r2SCAN+U predicts that MnSeO3 (space group P21/c) has an E$_{form}$ of -1.45 eV per atom. Experimentally, MnSeO3 (amorphous) has a formation enthalpy of -165.9 kcal/mol, or -1.439 eV/atom (298 K, solution calorimetry).
r2SCAN+U shifted to the HSE06 gap gives monoclinic BaGaWO$_{5}$ (space group C2/c) a long-wavelength refractive index of 2.23, an ion-clamped dielectric constant of 4.98, an index of refraction at 589 nm of 1.86, a birefringence in the long-wavelength limit of 0.357, a Δn at 589 nm of 0.953 and a threshold energy for direct absorption of 1 per micrometer of 1.48 eV.
r2SCAN+U+rVV10 predicts that monoclinic Tl$_{3}$VCl$_{6}$ (space group P2$_{1}$/c) has an E$_{form}$ of -1.30 eV per atom.
r2SCAN shifted to the HSE06 gap predicts that orthorhombic Hg$_{2}$(HF$_{2}$)F$_{3}$ (space group Cmcm) has a long-wavelength refractive index of 1.55, an ion-clamped dielectric constant of 2.42, an index of refraction at 589 nm of 1.59, a birefringence in the long-wavelength limit of 0.066, a Δn at 589 nm of 0.080 and an Abbe number of 24.
r2SCAN+rVV10 predicts that rhombohedral Na$_{4}$La$_{3}$YTe$_{8}$ (space group R$\bar{3}$m) has a V$_{zz}$ at the La nucleus of 1.59 ×10²¹ V/m², a lanthanum electric field gradient (EFG) asymmetry parameter of 0.10, a size of the La NMR quadrupolar coupling C$_{Q}$ of 7.93 MHz, a position of the highest-frequency peak in the lanthanum NQR spectrum of 1.70 MHz and a V$_{zz}$ at the Y nucleus of 0.00 ×10²¹ V/m².
r2SCAN+rVV10 predicts that orthorhombic NbIrSe$_{4}$ (space group Pmn2$_{1}$) has an effective mass of electrons of 1.00 m_e.
r2SCAN+rVV10 shifted to the HSE06 gap gives In2ZrI6 (space group R-3) a calculated E$_{onset}$ − E$_{g}$ of 0.09 eV, a threshold energy for direct absorption of 10 per micrometer of 2.10 eV and a η$_{max}$ of an ideal 0.5 μm thick solar cell (direct transitions only) of 20.5 %.
r2SCAN meta-GGA predicts that tetragonal SrCaRu$_{2}$Ge$_{2}$ (space group P4mm) has an interband imaginary permittivity ε″ at 3 eV of 9.7 and an interband imaginary permittivity ε″ at 5 eV of 8.3.